Crystal & Symmetry & Case & Method & Result & expt. \\
\hline
ordered Hg₀.₂₅Zn₀.₇₅O & Pmn2₁, no. 31 & - & HSE06 + spin-orbit coupling & S_a (undoped, 600 K) -771 uV/K; S_a (undoped, 900 K) -534 uV/K; undoped thermopower at 600 K with ∇T along b -836 uV/K; undoped thermopower at 900 K with ∇T along b -553 uV/K; thermoelectric power of the undoped crystal parallel to the c axis at 600 K -891 uV/K; thermoelectric power of the undoped crystal parallel to the c axis at 900 K -585 uV/K & - \\
Pt(001) on SiO2(111) (α-cristobalite structure) & - & - & r2SCAN+rVV10 with HSE06 band edges & Schottky barrier to the conduction band 3.73 eV & Pt on SiO2 (amorphous): Schottky barrier for electrons 4.3 eV (film, internal photoemission) \\
Ir₂MgPa₂ & P4/mbm, no. 127 & - & r2SCAN & electric field gradient V_zz at Ir 27.5 ×10²¹ V/m²; asymmetry parameter of the electric field gradient at Ir 0.72 & - \\
Ba2AuIn5 & Cmcm & - & r2SCAN & electric field gradient V_zz at Au 36.3 ×10²¹ V/m²; asymmetry parameter of the electric field gradient at Au 0.16; Au NQCC (absolute value) 480 MHz; frequency of the uppermost Au NQR line 241 MHz & - \\
CsCl-type CdLa & Pm3̄m, no. 221 & - & r2SCAN & D_sw 645 meV Å²; exchange stiffness constant 1.9 pJ/m & - \\
BaSiP₂O₈ & C2/m, no. 12 & Pr atom occupying a Ba lattice site, at the defect's most favorable μ limit & r2SCAN with HSE06 band edges & formation energy with the Fermi level at midgap 1.64 eV & - \\
FeMnBiSrO₆ & R3, no. 146 & - & r2SCAN + spin-orbit coupling & m_L(Mn) with spins along the c direction -0.014 Bohr magnetons; m_L(Fe) with spins along the c direction 0.014 Bohr magnetons; Mn orbital moment for magnetization along the a axis -0.016 Bohr magnetons; Fe orbital moment for magnetization along the a axis 0.016 Bohr magnetons & - \\
gamma-silver iodide & - & r2SCAN+rVV10 optimized structure & r2SCAN+rVV10 with independent particles and G0W0's gap, where absorption reaches 1 per μm & calculated optical (excitonic) gap 3.12 eV & band gap 2.8 eV (zincblende) \\
vivianite-type Ni₃(PO₄)₂·8H₂O & - & at a temperature of 300 K & r2SCAN+U+rVV10 & heat-capacity-weighted anharmonic linewidth-to-frequency ratio in percent 2.0 & - \\
VSmO₃ & P2₁/c, no. 14 & - & r2SCAN+U & bulk modulus K 195 GPa & - \\
Ag₂EuSiS₄ & I222, no. 23 & - & r2SCAN + spin-orbit coupling & magnetic anisotropy energy density 0.36 MJ/m³; MCA energy 0.39 meV per magnetic atom & - \\
Sr5P2 & C2/c & - & r2SCAN+rVV10 & energy above the convex hull 64 meV/atom; cohesive energy per atom 3.26 eV atom⁻¹; density of states at the Fermi energy 0.011 per eV per atom; Sommerfeld parameter γ from the bare DOS at E_F 0.21 mJ/(mol K²) & - \\